{"formula": "AgCuSn", "case": "(001) film, about 13 Å thick", "xc": "PBEsol", "lattice parameter a [angstrom]": 3.977, "mean NN distance [angstrom]": 2.692, "separation of the outermost nuclei along the surface normal [angstrom]": 11.21}
{"formula": "HfZrO₃S", "sg": "Pmm2", "case": "point defect Zrᵢ⁰, cell size N_atoms = 24", "xc": "r²SCAN", "net μ_spin per cell [μB]": 0.000, "maximum atom-resolved spin moment [μB]": 0.000}